Computed values

Formula	Space group	Method	V/N [Å3/atom]
MgCd₂S₂Se	Imm2, #44	DFT (PBEsol)	25.1